DFT results

Calculations on YGa3Al2N6 [C222] with WC yield an effective mass of electrons of 0.24 mₑ.
With HSEsol, we obtain for CH8N4O4S [P-1, triclinic] a theoretical bandgap of 7.00 eV.